First-principles data

We ran HSE on C$_{12}$H$_{36}$Br$_2$P$_4$Tc (I$\bar{4}$2m, tetragonal) (at a pressure of 2 GPa) (remark: doubtful: the run may have ended in a false, metastable or unconverged electronic or spin state) and found that its calculated electronic band gap is 0.0 eV.